DFT-r2SCAN gives MoSi2 on Si(001), with segregated In an interface energy of 1.77 J m⁻². DFT-r2SCAN predicts that the RuB2/InP(100) contact has an interface energy of 1.33 J m⁻². DFT-r2SCAN predicts that the Cr/BP(110) contact has an interface energy of 2.19 J m⁻². DFT-r2SCAN predicts that the WIr3/ZnO(000-1) contact has an interface energy of 2.41 J m⁻². DFT-r2SCAN gives the VNi2Ga/AlGaSb2(001) contact an interface energy of 0.72 J m⁻². DFT-r2SCAN predicts that the ScCo/AlN(000-1) contact has an interface energy of 1.91 J m⁻². DFT-r2SCAN gives VSb2 on SiGe(110) an interface energy of 0.92 J m⁻². DFT-r2SCAN predicts that the PtGe/InAlP2(001) contact has an interface energy of 0.63 J m⁻².